Fe5NiGa2 (I4/mmm, #139) / DFT-PBEsol / lowest optical phonon at the zone centre (negative if imaginary): 101.9 cm⁻¹
SrLaRh2N2 (P-4m2, #115) / DFT-r2SCAN / energy of formation: -0.85 eV per atom
VCrPt4 (Pmmm, #47), ε_[010] = +1.5%, uniaxial / DFT-PBEsol / density of states within about 0.2 eV of the Fermi level: 0.761 states/eV per atom / spin polarisation near the Fermi level: 10.83 % / largest spin moment on one atom: 0.858 μB / energy relative to the unstrained cell: 2.310 meV/atom / uniaxial stress, positive in tension: 3.638 GPa
Mg2GeO4 (Cmc21, #36) / rigid-ion Morse (force field) / lowest optical phonon at the zone centre (negative if imaginary): 58.04 cm⁻¹
Ta2CoAl3 (R-3m, #166), ε_[11-20] = -0.5%, uniaxial / SevenNet-l3i5 (machine-learned potential) / volume: 14.7 Å³ per atom
Mg7BeSe8 (P3m1, #156) / DFT-HSE06 / computed band gap: 3.69 eV
MgYAl4 (P-3m1, #164) / SCAN / volume: 19.3 Å³ per atom
Y2AgO2 (I4/mmm, #139) / r2SCAN+D3(BJ) / energy of formation: -2.68 eV per atom
D019 MoCo3 / OFR2 / density of states within about 0.2 eV of the Fermi level: 0.718 states/eV per atom / spin polarisation near the Fermi level: 0.33 % / largest spin moment on one atom: 0.457 μB
K4SeTe (P4/mmm, #123) / DFT-r2SCAN (remark: doubtful) / hole mass (harmonic mean over directions): 2.512 m_e
In6P3SbAs2 (C2/m, #12) / HISS+SOC / computed band gap: 0.00 eV
A15 V3Ga (Pm-3n, #223), -1.5% (001) biaxial strain / DFT (LDA) / volume: 12.7 Å³ per atom
Ce2O2Te (P-3m1) / DFT-r2SCAN / largest spin moment on one atom: 0.954 μB
AsNO (Cc, #9) / DFT-HSE06 / computed smallest direct gap: 4.896 eV
Na2PbGeTe4 (I-42m, #121) / rev-vdW-DF2 (remark: doubtful: it includes the strain energy of another functional's geometry) / energy of formation: -0.45 eV per atom
ScSnTe (P4/nmm, #129), at p = 4 GPa / PET-OMat-S (machine-learned potential) / lowest optical phonon at the zone centre (negative if imaginary): 52.48 cm⁻¹